Calculated properties

the gas-phase dissociative electron attachment e⁻ + TeF → Te + F⁻ by ωB97M-V//ωB97X-D3(BJ) (remark: not checked against measurements) -> thermodynamic threshold energy at 0 K 0.17 eV
amorphous SiO2 with 4.1 OH per nm², carrying the product of O-H* + Mo(PhEt)2 → O-Mo(PhEt)(PhEt·H)*, reaction Mo(PhEt)(PhEt·H)* + H2 → MoH(PhEt)* + PhEt·H2, 1.45 nm² supercell, gas pressure 10 Pa by transition-state theory on HSE06-D3(BJ)//r2SCAN+rVV10 (remark: not checked against measurements; a lower path may exist; one patch of a glass that a learned potential made; the precursor's own reaction is doubtful; the slab has a lower form; with estimated vibrations) -> log10 of net reaction events per site per second at 150 °C, disregarding competing reactions -10.4, log10 of net reaction events per site per second at 250 °C, disregarding competing reactions -6.9, log10 of net reaction events per site per second at 350 °C, disregarding competing reactions -4.6, log10 of net reaction events per site per second at 450 °C, disregarding competing reactions -3.0